When the (110) facet of Al2CoCu in P4/mmm (t_film = 4.0 Å) is calculated with DFT (PBEsol), the nearest-neighbor distance averaged over all atoms is 2.473 Å, the slab thickness between the outermost nuclei is 2.054 Å and the shortest interatomic distance d_min is 2.441 Å.
We ran DFT (PBE) on a 2D sheet of BiSb3S6 and found that its nearest-neighbor distance averaged over all atoms is 2.552 Å, its vertical distance between the top and bottom atoms is 5.170 Å, its cell length a is 3.912 Å, its length of lattice vector b is 10.83 Å, its avg. distance from Sb to its 3 NNs is 2.590 Å and its avg. distance from Bi to its 3 NNs is 2.675 Å.
We ran DFT (PBEsol) on the (11-20) facet of TlSbPBr in R3m (t_film = 7.9 Å) and found that its nearest-neighbor distance averaged over all atoms is 2.716 Å, its slab thickness between the outermost nuclei is 8.380 Å and its shortest interatomic distance d_min is 2.531 Å.
We ran DFT (PBE) on the (0001) facet of Ti3Se4 in P6_3/m (t_film = 8.9 Å) and found that its nearest-neighbor distance averaged over all atoms is 2.501 Å, its slab thickness between the outermost nuclei is 7.944 Å and its shortest interatomic distance d_min is 2.432 Å.
When the (11-20) facet of SiWN2 in P3m1 (t_film = 5.8 Å) is calculated with DFT (PBE), the nearest-neighbor distance averaged over all atoms is 1.842 Å, the slab thickness between the outermost nuclei is 4.938 Å and the shortest interatomic distance d_min is 1.733 Å.
We ran DFT (PBEsol) on the (10-10) facet of Ta2V3Si in P6_3/mmc (t_film = 4.2 Å) and found that its nearest-neighbor distance averaged over all atoms is 2.451 Å, its slab thickness between the outermost nuclei is 2.864 Å and its shortest interatomic distance d_min is 2.136 Å.
When rock-salt GeTe in Fm-3m is calculated with DFT-LDA (remark: doubtful: the cell's symmetry or starting geometry may have kept it from a lower structure), the nearest-neighbor distance averaged over all atoms is 2.922 Å and the shortest interatomic distance d_min is 2.922 Å.
We ran DFT (PBE) on the (010) facet of alpha-SnS in Pnma (t_film = 8.0 Å) and found that its nearest-neighbor distance averaged over all atoms is 2.561 Å, its slab thickness between the outermost nuclei is 5.915 Å and its shortest interatomic distance d_min is 2.520 Å.
We ran DFT (PBEsol) on the (101) facet of SrCu2As2 in I4/mmm (t_film = 3.9 Å) and found that its nearest-neighbor distance averaged over all atoms is 2.490 Å, its slab thickness between the outermost nuclei is 2.902 Å and its shortest interatomic distance d_min is 2.346 Å.
When the (11-20) surface of TiNbC2 in R-3m (9.3 Å film) is calculated with DFT (PBEsol), the nearest-neighbor distance averaged over all atoms is 2.118 Å, the slab thickness between the outermost nuclei is 7.714 Å and the shortest interatomic distance d_min is 2.035 Å.
We ran DFT (PBE) on the (110) facet of Hf3TiCN3 in P4mm (t_film = 6.8 Å) and found that its nearest-neighbor distance averaged over all atoms is 2.163 Å, its slab thickness between the outermost nuclei is 4.726 Å and its shortest interatomic distance d_min is 2.030 Å.
We ran PBE+D3(BJ) on a 2D sheet of beta-GaS (2-layer stack) and found that its nearest-neighbor distance averaged over all atoms is 2.356 Å, its vertical distance between the top and bottom atoms is 12.43 Å and its average spacing between adjacent layers is 7.763 Å.
When the (110) surface of AgPb in Pm-3m (15.5 Å film) is calculated with DFT (PBE), the nearest-neighbor distance averaged over all atoms is 3.078 Å, the slab thickness between the outermost nuclei is 13.41 Å and the shortest interatomic distance d_min is 3.054 Å.
We ran DFT (PBE) on the (11-20) facet of Si2CGe in R3m (t_film = 5.2 Å) and found that its nearest-neighbor distance averaged over all atoms is 2.007 Å, its slab thickness between the outermost nuclei is 4.768 Å and its shortest interatomic distance d_min is 1.810 Å.
We ran DFT (PBE) on the (010) facet of TaW in Cmmm (t_film = 9.3 Å) and found that its nearest-neighbor distance averaged over all atoms is 2.747 Å, its slab thickness between the outermost nuclei is 6.972 Å and its shortest interatomic distance d_min is 2.701 Å.
We ran DFT (PBE) on the (100) facet of Ti3NbN4 in I4/mmm (t_film = 8.6 Å) and found that its nearest-neighbor distance averaged over all atoms is 2.082 Å, its slab thickness between the outermost nuclei is 6.687 Å and its shortest interatomic distance d_min is 2.011 Å.
When the (100) facet of tetragonal ZrO2 (t_film = 7.2 Å) is calculated with DFT (PBE), the nearest-neighbor distance averaged over all atoms is 2.022 Å, the slab thickness between the outermost nuclei is 5.698 Å and the shortest interatomic distance d_min is 2.005 Å.
When the (110) facet of CoGe in Pm-3m (t_film = 8.2 Å) is calculated with DFT (PBEsol), the nearest-neighbor distance averaged over all atoms is 2.410 Å, the slab thickness between the outermost nuclei is 6.384 Å and the shortest interatomic distance d_min is 2.334 Å.
We ran DFT (PBEsol) on the (010) facet of ordered PtGe0.5Si0.5 in P2_1/m (t_film = 5.5 Å) and found that its nearest-neighbor distance averaged over all atoms is 2.409 Å, its slab thickness between the outermost nuclei is 3.819 Å and its shortest interatomic distance d_min is 2.361 Å.
We ran DFT (PBE) on a thin film exposing the (110) face of ZnO (about 10 Å thick, with cadmium in place of the outermost zinc) and found that its nearest-neighbor distance averaged over all atoms is 2.013 Å, its vertical distance between the top and bottom atoms is 8.616 Å and its distance from a substituted site to the nearest host atom in the film is 2.132 Å.
We ran DFT (r2SCAN) on the (001) facet of monoclinic ZnWO4 (t_film = 12.3 Å) and found that its nearest-neighbor distance averaged over all atoms is 1.856 Å, its slab thickness between the outermost nuclei is 11.95 Å and its shortest interatomic distance d_min is 1.765 Å.
We ran DFT (PBEsol) on the (010) facet of Ge3STe2 in Cm (t_film = 4.0 Å) and found that its nearest-neighbor distance averaged over all atoms is 2.592 Å, its slab thickness between the outermost nuclei is 2.343 Å and its shortest interatomic distance d_min is 2.408 Å.
We ran DFT (PBE) on the (110) facet of BiTaO4 in I4_1/amd (t_film = 5.3 Å) and found that its nearest-neighbor distance averaged over all atoms is 1.927 Å, its slab thickness between the outermost nuclei is 4.572 Å and its shortest interatomic distance d_min is 1.825 Å.
We ran DFT (r2SCAN) on the (001) facet of InCl in Cmcm (t_film = 13.4 Å) and found that its nearest-neighbor distance averaged over all atoms is 2.807 Å, its slab thickness between the outermost nuclei is 10.83 Å and its shortest interatomic distance d_min is 2.720 Å.
We ran DFT (PBEsol) on the (100) facet of Hf5TiC6 in C2/m (t_film = 14.5 Å) and found that its nearest-neighbor distance averaged over all atoms is 2.223 Å, its slab thickness between the outermost nuclei is 12.88 Å and its shortest interatomic distance d_min is 2.149 Å.
We ran DFT (PBE) on the (100) facet of CaPd2As2 in I4/mmm (t_film = 6.5 Å) and found that its nearest-neighbor distance averaged over all atoms is 2.606 Å, its slab thickness between the outermost nuclei is 4.787 Å and its shortest interatomic distance d_min is 2.464 Å.
When the (110) surface of fluorite-type Al2Cu in Fm-3m (4.1 Å film) is calculated with DFT (PBEsol), the nearest-neighbor distance averaged over all atoms is 2.464 Å, the slab thickness between the outermost nuclei is 2.094 Å and the shortest interatomic distance d_min is 2.464 Å.
When the (100) facet of CsTlP2S6 in Imm2 (t_film = 7.1 Å) is calculated with DFT (PBEsol), the nearest-neighbor distance averaged over all atoms is 2.279 Å, the slab thickness between the outermost nuclei is 6.466 Å and the shortest interatomic distance d_min is 1.961 Å.
When the (100) facet of RbAlO2 in Pna2_1 (t_film = 8.5 Å) is calculated with DFT (PBE), the nearest-neighbor distance averaged over all atoms is 2.000 Å, the slab thickness between the outermost nuclei is 7.232 Å and the shortest interatomic distance d_min is 1.712 Å.
When a 2D sheet of MgPb3O4 in I4mm (layer count 1) is calculated with rev-vdW-DF2, the nearest-neighbor distance averaged over all atoms is 2.128 Å, the vertical distance between the top and bottom atoms is 2.380 Å and the cell length a is 5.653 Å.
We ran PBE+D3(BJ) on a sheet of BiSbSe2Te in R3m (2 layers) and found that its nearest-neighbor distance averaged over all atoms is 2.899 Å, its vertical distance between the top and bottom atoms is 16.86 Å and its average spacing between adjacent layers is 9.641 Å.
We ran DFT (PBE) on the (110) facet of MoB4 in Immm (t_film = 5.1 Å) and found that its nearest-neighbor distance averaged over all atoms is 1.807 Å, its slab thickness between the outermost nuclei is 3.108 Å and its shortest interatomic distance d_min is 1.693 Å.